GePbSn2Te4 (space group P2/m, monoclinic)
functional: r2SCAN+rVV10
electron mass (at 19° from c): 0.10 m_e
electron mass (at 19° from the normal to the bc plane): 0.16 m_e
electron mass (along b): 0.28 m_e

ScSe6Tl3U2 (space group C2/m, monoclinic)
functional: r2SCAN+rVV10
electron mass (along a): 0.75 m_e
electron mass (along b): 1.0 m_e
electron mass (normal to the ab plane): 6.3 m_e